First-principles data

Task: estimate the r2SCAN meta-GGA result for Ti₅C₃As₂ (R3̄m).
Answer: magnetic moment 0.00 μB/atom

Q: What does r2SCAN meta-GGA give for ordered AgInTe₀.₅Se₁.₅ (C2)?
A: The magnetic moment is 0.00 μB/atom.

Task: estimate the r2SCAN meta-GGA result for HfTi₂Ge (P4₂/n).
Answer: magnetic moment 0.00 μB/atom

Task: estimate the r2SCAN meta-GGA result for Sc₂CuSi₂ (P4/mbm).
Answer: magnetic moment 0.00 μB/atom

Task: estimate the r2SCAN meta-GGA result for SrCu₂Sb₂ (I4/mmm).
Answer: magnetic moment 0.00 μB/atom

Task: estimate the HSE06 hybrid DFT result for fluorite zirconium dioxide.
Answer: magnetic moment 0.00 μB/atom

Q: What does r2SCAN meta-GGA give for In₂SnTe (P4̄m2)?
A: The magnetic moment is 0.00 μB/atom.

Task: estimate the r2SCAN meta-GGA result for lithium oxalate (P2₁/c).
Answer: magnetic moment 0.00 μB/atom

Q: What does r2SCAN meta-GGA give for GdYFe₂O₆ (Pmc2₁) (remark: the magnetic order is undecided)?
A: The magnetic moment is 0.00 μB/atom.

Q: What does r2SCAN+U+rVV10 give for V2O2(OH)3 (Cm)?
A: The magnetic moment is 0.00 μB/atom.

Task: estimate the r2SCAN+U result for Mg₁₁Mn₂O₁₃ (P1̄).
Answer: magnetic moment 0.00 μB/atom

Q: What does OFR2 give for C40 niobium disilicide?
A: The magnetic moment is 0.00 μB/atom.

Task: estimate the r2SCAN meta-GGA result for Zr₃TaSi₂ (Fmm2).
Answer: magnetic moment 0.00 μB/atom

Q: What does r2SCAN meta-GGA give for TmCuS2 (Pnma) (remark: 4f moments left out)?
A: The magnetic moment is 0.00 μB/atom.

Task: estimate the HSE06 hybrid DFT result for La16Ga16O47S (Imm2).
Answer: magnetic moment 0.00 μB/atom

Q: What does r2SCAN meta-GGA give for Li₃GaSiO₅ (Pna2₁)?
A: The magnetic moment is 0.00 μB/atom.

Q: What does r2SCAN+rVV10 give for BaSr3Zr4O12 (I4mm)?
A: The magnetic moment is 0.00 μB/atom.

Task: estimate the r2SCAN meta-GGA result for Na2Pt2As (C2/c).
Answer: magnetic moment 0.00 μB/atom

Q: What does r2SCAN meta-GGA give for Sc₃SnN (Pm3̄m)?
A: The magnetic moment is 0.00 μB/atom.

Task: estimate the HSE06 hybrid DFT result for CaBiS₂I (C2/m).
Answer: magnetic moment 0.00 μB/atom

Q: What does r2SCAN meta-GGA give for NbCd8Zn7Si16P32 (I-4)?
A: The magnetic moment is 0.05 μB/atom.

Task: estimate the r2SCAN meta-GGA result for La₂Pd₅Cu₅ (Pmmm).
Answer: magnetic moment 0.00 μB/atom

Q: What does r2SCAN meta-GGA give for ErMgPd (P6̄2m) (remark: 4f moments left out)?
A: The magnetic moment is 0.00 μB/atom.

Q: What does r2SCAN meta-GGA give for BaMnTeO₆ (P312)?
A: The magnetic moment is 0.00 μB/atom.

Task: estimate the DFT (PBEsol) result for BaMg₁₂ (I4/mmm).
Answer: magnetic moment 0.00 μB/atom

Q: What does HSE06 hybrid DFT give for La₃AgGeS₇ (P6₃)?
A: The magnetic moment is 0.00 μB/atom.

Task: estimate the r2SCAN meta-GGA result for Tb₄HgS₂ (R3̄m) (remark: 4f moments left out; the magnetic order is undecided).
Answer: magnetic moment 0.09 μB/atom

Task: estimate the r2SCAN meta-GGA result for Th₂Cu₂Au (P4/mbm).
Answer: magnetic moment 0.00 μB/atom

Q: What does r2SCAN meta-GGA give for orthorhombic antimony triselenide?
A: The magnetic moment is 0.00 μB/atom.

Task: estimate the r2SCAN+rVV10 result for In₁₆As₁₅N (I4̄3m).
Answer: magnetic moment 0.00 μB/atom

Task: estimate the r2SCAN+rVV10 result for InGaSnTe (Cc).
Answer: magnetic moment 0.00 μB/atom

Task: estimate the r2SCAN+rVV10 result for Tl₂Cu₂SnS₄ (Fmm2).
Answer: magnetic moment 0.00 μB/atom